First-principles data

Within HSE, the (010) surface of BaPt2InSn [P21/m] (7.0 Å film) is found to have a vacuum work function of 3.41 eV.
Within r²SCAN, the (100) face of Ti-Nb-Zn compound Ti₂NbZn [I4/mmm] (5.9 Å thin film) is found to have a vacuum work function of 3.90 eV.
Within GGA-PBEsol, the (001) face of Ta-W-Ru compound Ta₆W₅Ru [Immm] (6.8 Å thin film) is found to have a vacuum work function of 4.86 eV.
Within r2SCAN+SOC, the (110) face of La-Sc-Rh compound LaSc₅Rh₄ [P4/mmm] (9.1 Å thin film) is found to have a vacuum work function of 3.65 eV.
Within HSE, a (001) surface slab of La-Ru-Sn compound LaRuSn (thickness: approx. 10 Å, indexing: ordered cell, substitution: Lu for outermost La) is found to have a vacuum work function of 3.28 eV.
Within HISS, the (101̄0) face of yttrium copper aluminum silicide (Y₃CuAl₃Si₂) [P6̄2m] (5.9 Å thin film) (remark: doubtful) is found to have a vacuum work function of 3.08 eV.
Within r²SCAN, the (100) face of Ti-V-W compound TiVW [P4/nmm] (10.8 Å thin film) is found to have a vacuum work function of 3.79 eV.
Within vdW-DF-C09, the (110) face of Zr-Ta-Rh compound Zr₂Ta₂Rh [I4/mmm] (4.7 Å thin film) is found to have a vacuum work function of 3.72 eV.
Within r²SCAN, the (100) face of La-Pt-Au-Al compound LaPtAuAl₂ [P4/nmm] (8.7 Å thin film) is found to have a vacuum work function of 3.91 eV.
Within mBEEF, the (0001) face of platinum telluride (Pt₂Te) [P6₃/mmc] (17.4 Å thin film) is found to have a vacuum work function of 5.07 eV.
Within r²SCAN, a (110) surface slab of Mn-Co-Al compound MnCo₂Al (ca. 10 Å thick, outermost aluminum exchanged for silicon) is found to have a vacuum work function of 4.75 eV.
The (100) face of Y-Ti-Co compound YTi₂Co₂ [I4/mmm] (16.4 Å thin film) was studied in BEEF-vdW, where its vacuum work function equals 3.88 eV.
Within BEEF-vdW, the (110) surface of Pt3Cu2 [P4/m] (17.2 Å film) is found to have a vacuum work function of 5.14 eV.
The (110) face of platinum zinc silicide (Pt₂ZnSi₂) [C2/m] (8.2 Å thin film) was studied in HSE, where its vacuum work function equals 4.87 eV.
Within GGA-PBEsol, the (110) face of Co-Pt-Ni compound Co₄Pt₄Ni [I4/mmm] (11.2 Å thin film) is found to have a vacuum work function of 5.22 eV.
Within vdW-DF, the (110) face of Ca-Ni-Ga compound CaNiGa₂ [Cmcm] (3.7 Å thin film) is found to have a vacuum work function of 2.91 eV.
The (112̄0) face of barium rhodium antimonide (BaRh₂Sb) [R3̄m] (6.7 Å thin film) was studied in r²SCAN, where its vacuum work function equals 3.41 eV.
The (100) face of palladium bismuth telluride (Pd₇BiTe₂) [I4/mmm] (4.3 Å thin film) was studied in r²SCAN, where its vacuum work function equals 4.29 eV.
Within r²SCAN, a (001) surface slab of Ba-Sr compound BaSr (ca. 10 Å thick, outermost barium exchanged for calcium) is found to have a vacuum work function of 2.68 eV.
The (112̄0) face of indium gallium telluride (In₃GaTe₄) [R3̄m] (10.7 Å thin film) was studied in GGA-PBEsol, where its vacuum work function equals 4.38 eV.
Within r²SCAN, a (100) film of LaAg2Zn2 (about 8 Å thick (on the ordered crystal's own axes), with Hg for the outermost Ag) is found to have a vacuum work function of 3.68 eV.
The (010) face of lanthanum bismuth telluride (La₃Bi₂Te) [Immm] (9.8 Å thin film) was studied in HSE, where its vacuum work function equals 3.06 eV.
The (110) surface of Hf4PdCu [P4/mmm] (4.5 Å film) was studied in r2SCAN+D3(BJ)-ATM, where its vacuum work function equals 3.87 eV.
The (110) face of Sr-Ca compound Sr₂Ca [I4/mmm] (11.6 Å thin film) was studied in r2SCAN+D4, where its vacuum work function equals 2.57 eV.